DFT-LDA gives a (110) slab of zinc-blende SiGe (7.9 Å film with H-terminated surfaces) an ionization energy of 4.38 eV.
DFT (PBE) predicts that substitutional Au (Au_Cu) in Cu (copper) (1-in-27 replacement) has a substitution energy of -0.05 eV.
DFT (PBE) predicts that a neutral missing S atom (v_S) in cadmium thiochromite thiospinel (28-atom supercell, referenced to the pure elements) has a formation energy of 2.68 eV.
revPBE gives PdTiSi2 in Pmc21 a density of states within about 0.2 eV of the Fermi level of 0.420 states/eV per atom.
r2SCAN meta-GGA predicts that a (100) slab of FeB-type hafnium monosilicide (6.9 Å thick) has a density of states within about 0.2 eV of the Fermi level of 0.397 states/eV per atom.
r2SCAN meta-GGA predicts that orthorhombic nickel monosilicide in Pnma (ε_biaxial = -0.5%, strain plane (001)) has a density of states within about 0.4 eV of the Fermi level of 0.254 states/eV per atom.
DFT (PBEsol) predicts that delafossite RhCuO2 in R-3m (remark: doubtful: it includes the strain energy of another functional's geometry) has a formation energy of -0.59 eV per atom.
r2SCAN meta-GGA gives ZnLi7Si4 in R3m (close dopant pair) a density of states within about 0.4 eV of the Fermi level of 0.186 states/eV per atom.
DFT (PBEsol) predicts that Al2Ga2AsSb3 in Cm has a volume of 27.2 Å³ per atom.
DFT (PBE) predicts that a sheet of InS has an electron affinity of 4.58 eV.
r2SCAN meta-GGA predicts that a (101) slab of FeSn2 (iron distannide) in I4/mcm (4.1 Å thick) (remark: not the ground state) has a theoretical band gap of 0.00 eV.
DFT (PBEsol) gives the (10-11) surface of trigonal Te in P3121 (5.3 Å film) a surface energy of 0.60 J/m².
DFT (PBE) predicts that InGaN2 in P-4m2 has a bulk modulus of 142 GPa.
DFT (PBEsol) gives a (110) slab of AlCdAgSc in F-43m (7.0 Å thick) a work function of 4.14 eV.
DFT (PBE) predicts that Al substituting for Ge (10-fold site) in MoGeSi in Pmn21 (12.5% Al) has a density of states within about 0.4 eV of the Fermi level of 0.186 states/eV per atom.
PET-MAD-S 1.6+D3(BJ) (machine-learned potential) predicts that a sheet of Ga2In4Se5S in Cm (2 layers thick) has a cleavage energy of 0.30 J/m².